First-principles data

SrZn2Ge2 [C2/m] by r2SCAN → formation energy -0.42 eV per atom
VTi₂ScO₆ [P1, no. 1] by r2SCAN+U → formation energy -3.20 eV per atom
C₁₃H₉FN₄O₄ [P1̄, no. 2] by r2SCAN+rVV10 → formation energy -0.09 eV per atom
Ni4Rh2Cu3 [C2/m] by r2SCAN → formation energy 0.06 eV per atom
GaIr₂TiCa [I4̄m2, no. 119] by r2SCAN → formation energy -0.75 eV per atom
Cs2LiP [Cmcm] by r2SCAN+rVV10 → formation energy -0.52 eV per atom
Mo₄O₁₁ [P1, no. 1] by r2SCAN+U → formation energy -1.93 eV per atom [expt.: Mo4O11 (phase not stated): formation enthalpy = -2807 kJ/mol]
PdLaSb [F4̄3m, no. 216] by r2SCAN+rVV10 → formation energy -1.23 eV per atom
CuCePH [P3̄m1, no. 164] by r2SCAN → formation energy -0.97 eV per atom
Nb₃Cs₂O₅Cl₇ [C2/c, no. 15] by r2SCAN+rVV10 → formation energy -2.40 eV per atom
Ir₂Mg₂Si₃ [C2/m, no. 12] by r2SCAN → formation energy -0.58 eV per atom
NbLaBa₂O₆ [Fm3̄m, no. 225] by r2SCAN → formation energy -3.27 eV per atom
Sb₂Te₂S [Pnma, no. 62] by r2SCAN+rVV10 → formation energy -0.12 eV per atom
Zr₆CoN₄ [Cmcm, no. 63] by r2SCAN → formation energy -1.51 eV per atom
VKOF₃ [Pnma, no. 62] by r2SCAN+U → formation energy -3.00 eV per atom
TaCrMg₂N₄ [P2/m, no. 10] by r2SCAN → formation energy -1.21 eV per atom
Sn₂InK₂Cl₇ [Imm2, no. 44] by r2SCAN+rVV10 → formation energy -1.47 eV per atom
CeNaFr₂Br₆ [Fm3̄m, no. 225] by r2SCAN+U → formation energy -2.10 eV per atom
PuNi3-type ThFe3 [R-3m] by r2SCAN → formation energy 0.05 eV per atom
C₈H₁₀Br₃Cu₂NO₂ [P1̄, no. 2] by r2SCAN+rVV10 → formation energy -0.28 eV per atom
C₈H₂Mn₂O₆ [R3̄, no. 148] by r2SCAN+rVV10 → formation energy -0.77 eV per atom
Pb₃SrCs₄F₁₂ [Im3̄m, no. 229] by r2SCAN → formation energy -2.94 eV per atom
RbKCl2F8 [I-4] by r2SCAN → formation energy -1.51 eV per atom
Ti12Al3Si [Pmmm] by r2SCAN → formation energy -0.28 eV per atom